{"compound": "(010)-oriented α′-Ga₂S₃ surface", "space_group": "Cc, #9", "system": "6.4 Å film", "method": "CHGNet 0.3.0 (machine-learned potential)", "γ_surf [J/m^2]": 0.15}
{"compound": "Be2YNbSi2", "space_group": "P-3m1", "system": "(11-20) surface, 3.7 Å film", "method": "PET-OMat-S (machine-learned potential)", "γ_surf [J/m^2]": 1.88}
{"compound": "hexagonal Cu₄Pb₂Zr₃", "space_group": "P6̄2m, #189", "method": "optB88-vdW", "calculated band gap [eV]": 0.00}
{"compound": "GeCSi4", "space_group": "P-1", "method": "DFT-PBEsol", "CBM effective mass [mₑ]": 0.27}
{"compound": "orthorhombic CGe₃Si₂", "space_group": "Imm2, #44", "system": "point defect Bi_Ge (next to 2 C), 6.67% Bi", "method": "DFT-r2SCAN", "electronic DOS in a window of about ±0.4 eV centered on the Fermi energy [states/eV per atom]": 0.106}
{"compound": "(001)-oriented monoclinic O₄WZn surface", "system": "9.8 Å film", "method": "PET-OMAD-S (machine-learned potential)", "γ_surf [J/m^2]": 1.03}
{"compound": "monoclinic O₄SiSn", "space_group": "P2, #3", "system": "substitutional vanadium on the tin site (site 2 of 2), 1 in 6", "method": "DFT-PBE", "remark": "doubtful: the moment doesn't fit the electron count, so bands are partly filled on this k-mesh", "total spin magnetic moment of the cell [Bohr magnetons]": 0.889, "maximum site-projected spin moment [Bohr magnetons]": 0.672}
{"compound": "hexagonal CuLaOS", "space_group": "P6̄m2, #187", "method": "DFT-PBE", "cell parameter a [Å]": 4.015, "cell length c [Å]": 5.881, "density [g/cm3]": 5.065, "average nearest-neighbor distance [Å]": 2.318, "minimum nearest-neighbour distance [Å]": 2.318, "experiment": "CuLaOS (P4/nmm): density 6.14 g/cm³ (measured density)"}